First-principles data

Calculations on B on Si's site next to a vacancy of C in 4H-SiC [P63mc] (in its lowest form at each charge) with DD-r2SCAN (remark: not checked against measurements) yield a lowest principal value of the elastic dipole (positive if it expands the crystal) (charge 0) of -22.1 eV, a middle principal value of the elastic dipole (positive if it expands the crystal) (charge 0) of -6.1 eV and a highest principal value of the elastic dipole (positive if it expands the crystal) (charge 0) of 0.5 eV.
With r2SCAN+rVV10, we obtain for the reaction MoCl5 → MoCl5* (between the inhibitors) at a full inhibitor layer of aniline (bound by aniline → C6H6N* + ½ H2; 4.5 per nm²) on clean TiN(100) surface (supercell area of 1.78 nm²) (remark: not checked against measurements; its electronic state is in doubt; the adsorbed precursor is ionized, so this holds only at about one per cell; the top may be a constrained point on the way into the layer) an activation barrier (from the adsorbed state) of 1.19 eV.
With ωB97M-V//ωB97X-D3(BJ), we obtain for gaseous MoCl4(PMe3)2⁻ (anion of: tetrachlorobis(trimethylphosphine)molybdenum) a ground-state spin multiplicity of 4.
With ωB97M(2)//PBE0-D3(BJ), we obtain for the gas-phase reaction RhH(PF3)4 → RhH(PF3)3 + PF3 (remark: not checked against measurements) a bond dissociation enthalpy at 298 K of 139.6 kJ/mol.